{"formula": "Sr2Rh3Sb4", "sg": "Fmmm", "case": "(001) surface, 19.9 Å film", "xc": "r²SCAN", "E_surf [J m-2]": 0.18}
{"formula": "V-Mo compound VMo8", "sg": "#139", "case": "(100) surface, 9.3 Å film", "xc": "GGA-PBEsol", "E_surf [J m-2]": 3.60}
{"formula": "magnesium lanthanum nickel arsenide MgLaNi2As2", "sg": "#164", "case": "(10-10) surface, 10.7 Å film", "xc": "SevenNet-l3i5 (machine-learned potential)", "E_surf [J m-2]": 0.99}
{"formula": "yttrium scandium indium nitride YSc2InN4", "sg": "#74", "case": "(110) surface, 11.5 Å film", "xc": "r²SCAN", "E_surf [J m-2]": 1.12}
{"formula": "platinum nickel germanide PtNi2Ge4", "sg": "#166", "case": "(10-11) surface, 9.8 Å film", "xc": "r2SCAN-L", "remark": "doubtful: it includes the strain energy of another functional's geometry", "E_surf [J m-2]": 0.93}
{"formula": "Ti-Rh-Pt-Zn compound TiRhPtZn", "sg": "#119", "case": "(100) surface, 8.0 Å film", "xc": "HISS", "remark": "doubtful: it includes the strain energy of another functional's geometry", "E_surf [J m-2]": 2.52}
{"formula": "Al2GaPAs2", "sg": "#44", "case": "(010) surface, 11.9 Å film", "xc": "MACE-MPA-0 (machine-learned potential)", "E_surf [J m-2]": 0.65}
{"formula": "Cu3SbTe4", "sg": "#31", "case": "(110) surface, 11.1 Å film", "xc": "HSE", "remark": "doubtful: it includes the strain energy of another functional's geometry", "E_surf [J m-2]": 0.32}